{"compound": "triclinic MgV4O10", "space_group": "P-1", "method": "r2SCAN+U", "shortest V–O distance [angstrom]": 1.62, "shortest Mg–O distance [angstrom]": 2.03}
{"compound": "orthorhombic Bi2CrO6", "space_group": "Aea2", "method": "r²SCAN", "shortest Cr–O distance [angstrom]": 1.63, "shortest Bi–O distance [angstrom]": 2.28}
{"compound": "BaAu2As2", "space_group": "C2/m", "method": "r²SCAN", "shortest Au–As distance [angstrom]": 2.51, "shortest Ba–Au distance [angstrom]": 3.34}
{"compound": "tetragonal CaCu2Au4", "space_group": "I4/mmm", "method": "r²SCAN", "closest Cu–Cu contact distance [angstrom]": 2.60, "closest Au–Au contact distance [angstrom]": 2.76, "shortest Ca–Au distance [angstrom]": 2.91}
{"compound": "orthorhombic Ir2In2B", "space_group": "Immm", "method": "r²SCAN", "shortest Ir–B distance [angstrom]": 2.12, "shortest Ir–In distance [angstrom]": 2.83}
{"compound": "rhombohedral Rb2Ni3RhF12", "space_group": "R-3m", "method": "r2SCAN+U", "shortest Ni–F distance [angstrom]": 1.93, "shortest Rh–F distance [angstrom]": 1.95, "shortest Rb–F distance [angstrom]": 2.98}
{"compound": "Sc5Au2Ga2", "space_group": "Cmce", "method": "r²SCAN", "closest Ga–Ga contact distance [angstrom]": 2.48, "shortest Sc–Au distance [angstrom]": 2.80, "shortest Sc–Ga distance [angstrom]": 2.80}
{"compound": "Cr3O8", "space_group": "C2/m", "method": "r2SCAN+U+rVV10", "shortest Cr–O distance [angstrom]": 1.56}
{"compound": "trigonal RbLuCu2P2", "space_group": "P-3m1", "method": "r²SCAN", "shortest Cu–P distance [angstrom]": 2.30, "shortest Lu–P distance [angstrom]": 2.88, "shortest Rb–Cu distance [angstrom]": 3.52}
{"compound": "CsNa2TiBr6", "space_group": "P1", "method": "r2SCAN+U+rVV10", "shortest Ti–Br distance [angstrom]": 2.60, "shortest Na–Br distance [angstrom]": 2.87, "shortest Cs–Br distance [angstrom]": 3.42}
{"compound": "Zr2MoIr", "space_group": "Fm-3m", "method": "r²SCAN", "shortest Zr–Ir distance [angstrom]": 2.85, "shortest Zr–Mo distance [angstrom]": 2.85}
{"compound": "orthorhombic potassium selenide (K2Se)", "space_group": "Pnma", "method": "r2SCAN+rVV10", "shortest K–Se distance [angstrom]": 3.18}